Simulation summary

crystal & case & theory & remark & result \\
\hline
otherwise adsorbate-free AlSb(110) surface & reaction H* + H* → H2(g) (recombinative desorption) at two bonded surface atoms (Al-H and Sb-H), 1.61 nm² surface cell & r2SCAN+rVV10 & not checked against measurements & reaction energy including product desorption 0.09 eV; pre-desorption reaction energy (to adsorbed products) 0.01 eV; E_des (product) 0.08 eV \\
splitting of adsorbed MoBr₄ into adsorbed MoBr₃ and one bromine adatom on the silicon-terminated (101̄1) plane of hexagonal MoSi₂ & - & rev-vdW-DF2 & this method puts whole depositions too far uphill; the surface itself rearranges & reaction energy E_rxn, non-interacting separate adsorbates -0.54 eV \\
OSG (SiCOH) with a Si-CH₂-Si to Si-O-Si ratio of 1:3 (Si₃₂C₁₆O₄₈H₃₂ cell) & reaction Si-C + HBr → Si-Br + H-C of one molecule with one Si-C bond, one bond chosen as representative, 1.84 Å long, coordination 3 O + 1 C at the attacked Si and 2 H + 2 Si at the leaving C, angles to the bond at that C 110°, 110°, 110° & rev-vdW-DF2 on r2SCAN+rVV10 geometries & the same calculation in r2SCAN+rVV10 missed its lab check on reaction energies; the glass is a bond-switching model & ΔE_rxn (vs. free molecule + empty glass, negative = favourable) 0.39 eV \\
reaction CH3OH* → CH3* + OH* on Ru(0001) precovered with 3.1 Me-amd per nm² & 1.59 nm² cell, Me-amd: N,N'-dimethylacetamidinate & RPBE//rev-vdW-DF2 & not checked against measurements & reaction energy E_rxn, non-interacting separate adsorbates 0.57 eV \\
CH₃CH₂OH* dissociation to CH₂CH₂OH* + H* on CO/Ir(111) with 7.8 CO species/nm² & surface cell area 1.03 nm² & r2SCAN+rVV10//rev-vdW-DF2 & not checked against measurements; the layer rearranges into a higher form than its reference, and a lower one may exist & reaction energy E_rxn, non-interacting separate adsorbates 0.22 eV \\
the reaction Mo(NH2)I4* → Mo(NH)I4* + H* on Mo/N-terminated β-Mo2N(001) & - & optB88-vdW//rev-vdW-DF2 & this method puts whole depositions too far uphill; close to its periodic image, so may depend on the cell's size; a pose with a barely broken bond is lower & reaction energy E_rxn, non-interacting separate adsorbates 0.31 eV \\
otherwise clean GaAs(001) with the α variant of the centred 4×4 reconstruction & reaction CH3* + H* → CH4(g) (recombinative desorption) at the two atoms of one dimer (Ga-CH3 and As-H), middle dimer in its block, cell area 1.28 nm² & rev-vdW-DF2//r2SCAN+rVV10 & not checked against measurements; the surface rearranged as it relaxed & reaction energy including product desorption -0.39 eV; pre-desorption reaction energy (to adsorbed products) -0.52 eV; E_des (product) 0.12 eV \\
H-terminated Ge(100)-(2×1) (one H per dimer atom) & etch step (*Ge)2GeBr2 → the surface without it + GeBr2(g) (GeBr2 leaving; once the site has reacted with 1 HBr), 1.28 nm² surface cell & HSE06-D3(BJ)//r2SCAN+rVV10 & r2SCAN+rVV10 missed its lab check on desorption & energy change on reaction to the separated products 2.91 eV \\
splitting of Ir(CO)* into Ir* and CO* on Si-terminated IrSi(011), indexed with b < a < c, precovered by 15.3 Si per square nanometre & surface cell area 1.57 nm² & RPBE//rev-vdW-DF2 & this method puts whole depositions too far uphill; the surface itself rearranges; the layer rearranges into a lower form than its reference; an adsorbed state may be short-lived; the layer is metastable & reaction energy E_rxn, non-interacting separate adsorbates 0.82 eV \\
the reaction H2* → 2 H* on Si-terminated PtSi(011) (axes b < a < c) precovered with 6.3 Cl per nm² & 1.58 nm² cell & rev-vdW-DF2 & not checked against measurements; the surface itself rearranges & reaction energy E_rxn, non-interacting separate adsorbates -0.03 eV \\
PF* dissociation to F* and P* on the Al/Ru-terminated RuAl(110) surface & - & RPBE//rev-vdW-DF2 & not checked against measurements & reaction energy E_rxn, non-interacting separate adsorbates -0.35 eV \\
step in which adsorbed HCOOH and adsorbed Br react to give adsorbed HCOO and adsorbed HBr on W(110) & - & rev-vdW-DF2 & not checked against measurements & reaction energy E_rxn, non-interacting separate adsorbates 1.41 eV \\
CH₂CNCH₂* dissociating to CH₂NCCH* + H* on Al/Cu-terminated η2-CuAl(001) (b < c < a) & - & rev-vdW-DF2 & not checked against measurements & reaction energy E_rxn, non-interacting separate adsorbates 0.44 eV \\
LaAlO₃ in non-crystalline form & reaction La-O + HBr → La-Br + H-O of one molecule with one La-O bond, at one 2.32 Å La–O bond chosen for a low-energy product, with the attacked La bonded to 6 O and the leaving O bonded to 4 La at 108°, 112° and 126° to the bond & rev-vdW-DF2 on r2SCAN+rVV10 geometries & the same calculation in r2SCAN+rVV10 missed its lab check on reaction energies; a learned potential made the glass; other bonds change too; the search is unsure in glasses with a metal; the molecule falls apart with no barrier; the attacked bond doesn't fully break & ΔE_rxn (vs. free molecule + empty glass, negative = favourable) -1.04 eV \\
dissociation of adsorbed CH₃CHI into adsorbed CH₂CHI and H on Pt(111) & - & optB88-vdW//rev-vdW-DF2 & not checked against measurements & reaction energy E_rxn, non-interacting separate adsorbates 0.10 eV \\
reaction Al(C₂H₅)₃* → Al(C₂H₅)₂* + C₂H₅* on Al/Cu-terminated θ-CuAl₂(101) & - & r2SCAN+rVV10//rev-vdW-DF2 & this method puts whole depositions too far uphill & reaction energy E_rxn, non-interacting separate adsorbates -0.35 eV \\
the reaction Al(CH3CH(CH2)CH3)Cl2* → Al(CH3CH(CH2)CH3)Cl* + Cl* on Al-terminated NiAl(100) & - & r2SCAN+rVV10//rev-vdW-DF2 & this method puts whole depositions too far uphill & reaction energy E_rxn, non-interacting separate adsorbates 0.06 eV \\
InGaZnO₄ in non-crystalline form & reaction In-O + HF → In-F + H-O of one molecule with one In-O bond, one representative 2.15 Å In–O bond, attacked In bonded to 5 O, leaving O bonded to 1 Ga, 1 Zn and 2 In at 105°, 106° and 120° to the bond & r2SCAN+rVV10 & this method missed its lab check on reaction energies; a learned potential made the glass; other bonds change too; the search is unsure in glasses with a metal; the molecule falls apart with no barrier; the attacked bond doesn't fully break & ΔE_rxn (vs. free molecule + empty glass, negative = favourable) 0.01 eV \\
the reaction Rh(CH2CHCH2)2* → Rh(CH2CHCH2)* + CH2CHCH2* on Rh(100) & - & rev-vdW-DF2 & this method puts whole depositions too far uphill & reaction energy E_rxn, non-interacting separate adsorbates -0.07 eV \\
surface reaction AlCl₃* → AlCl₂* + Cl* on aluminum-terminated D023-ZrAl₃(110) & - & optB88-vdW//rev-vdW-DF2 & this method puts whole depositions too far uphill & reaction energy E_rxn, non-interacting separate adsorbates 0.02 eV \\
H-covered Si(110) surface, apart from the reacting sites & reaction CH3* + H* → CH4(g) (recombinative desorption) at two top atoms that face each other across a trough (Ge-CH3 and Ge-H), 1.25 nm² surface cell & r2SCAN+rVV10 & not checked against measurements; a state with two lone dangling bonds may have a lower, spin-polarized form & reaction energy including product desorption 1.29 eV; pre-desorption reaction energy (to adsorbed products) 1.19 eV; E_des (product) 0.10 eV \\
amorphous SiO₂ (OH/Si = 1/6, modeled as Si₃₆O₇₅H₆) & reaction Si-O + H2S → Si-SH + H-O of one molecule with one Si-O bond, mean value for 3 representative bonds & r2SCAN+rVV10 & this method missed its lab check on reaction energies; the glass is a bond-switching model; at some sites the attacked bond doesn't fully break & ΔE_rxn (vs. free molecule + empty glass, negative = favourable) 1.50 eV \\
amorphous Ta2O5 with 4.7 OH per nm² & reaction O-H* + O-AlEt2* → (O)2AlEt* + C2H6 (later ligand exchange; following O-H* + AlEt3 → O-AlEt2* + C2H6; the grafted Al is bonded to one O and one OH of the surface), 1.27 nm² cell & r2SCAN+rVV10 & not checked against measurements; one patch of a glass that a learned potential made & reaction energy including product desorption -0.33 eV; reaction energy to separated products at the most favorable site found -0.81 eV; pre-desorption reaction energy (to adsorbed products) -0.66 eV; E_des (product) 0.33 eV \\
reaction HfCpNCl2* → HfNCl2* + (Cp)* on Hf/N-terminated HfN(100) & - & r2SCAN+rVV10//rev-vdW-DF2 & this method puts whole depositions too far uphill & reaction energy E_rxn, non-interacting separate adsorbates -0.15 eV \\